Compound, Symmetry, Case, Functional, Result
SnGe3Si6, I-4m2, "-3% uniaxial strain along [110], other dimensions held", PET-MAD-S 1.6 (machine-learned potential), strain energy per atom 7.502 meV atom⁻¹; uniaxial tensile stress (negative in compression) -3.677 GPa
HgO6Ti2Zn, R3, +1.2% strain applied along the [0001] axis, PET-OMAD-S (machine-learned potential), strain energy per atom 0.740 meV atom⁻¹; uniaxial tensile stress (negative in compression) 1.788 GPa
CMn3Zn, Pm-3m, ε_biax = +1.2% in the (110) plane, MACE-MPA-0 (machine-learned potential), strain energy per atom 2.972 meV atom⁻¹; avg. in-plane stress (+ = tension) 3.401 GPa
Be5Pt, F-43m, -2.4% biaxial strain in the (001) plane, MS0, strain energy per atom 15.62 meV atom⁻¹; avg. in-plane stress (+ = tension) -12.45 GPa
BrH3S, R3m, -3% strain applied along the [1-100] axis, PBEsol+D4, strain energy per atom 0.910 meV atom⁻¹; uniaxial tensile stress (negative in compression) -0.649 GPa
Ag2CuPt3, P-3m1, +2% strain applied along the [11-20] axis, EAM (force field), strain energy per atom 3.133 meV atom⁻¹; uniaxial tensile stress (negative in compression) 3.330 GPa
Zn2OS, I-42d, "-3.6% biaxial strain in the (100) plane, other dimensions held", MACE-MPA-0 (machine-learned potential), strain energy per atom 25.69 meV atom⁻¹; avg. in-plane stress (+ = tension) -7.835 GPa
Bi2NaO6Sc, R3, "(0001)-plane biaxial strain: +3%, cell clamped out of plane", DFT (PBEsol), strain energy per atom 20.92 meV atom⁻¹; avg. in-plane stress (+ = tension) 7.510 GPa
CsS2Sc, P63/mmc, -1.5% strain applied along the [1-100] axis, r2SCAN meta-GGA, strain energy per atom 1.432 meV atom⁻¹; uniaxial tensile stress (negative in compression) -1.185 GPa
F6K3Zn, P-1, ε_biax = -1.5% in the (001) plane, PET-MAD-S 1.6 (machine-learned potential), strain energy per atom 0.912 meV atom⁻¹; avg. in-plane stress (+ = tension) -0.539 GPa
GaKS4Sn, I-4, ε_biax = +0.75% in the (001) plane, DFT (PBEsol), strain energy per atom 0.383 meV atom⁻¹; avg. in-plane stress (+ = tension) 0.293 GPa
BeCdS4Zn2, R3m, ε_biax = +3% in the (0001) plane, DFT (PBEsol), strain energy per atom 13.93 meV atom⁻¹; avg. in-plane stress (+ = tension) 3.736 GPa
Mg2Pb3S3Se2, R-3m, ε_biax = -1% in the (10-10) plane, DFT-LDA, strain energy per atom 1.694 meV atom⁻¹; avg. in-plane stress (+ = tension) -1.172 GPa
Ag7Sn, Fm-3m, "+1.5% biaxial strain in the (111) plane, other dimensions held", GFN1-xTB (tight binding), strain energy per atom 7.092 meV atom⁻¹; avg. in-plane stress (+ = tension) 3.978 GPa
D022 VPd3, I4/mmm, +3% shear strain between [100] and [001], SevenNet-l3i5 (machine-learned potential), strain energy per atom 3.437 meV atom⁻¹; τ_shear 2.494 GPa
Al4As4InSb, R3m, ε_biax = +0.5% in the (11-20) plane, PET-OMAD-S (machine-learned potential), strain energy per atom 0.438 meV atom⁻¹; avg. in-plane stress (+ = tension) 0.577 GPa